Calculated properties

At the SevenNet-0 (machine-learned potential) level, intermetallic MnPt<sub>2</sub>Al<sub>4</sub> [R-3m] shows a compression modulus of 138 GPa.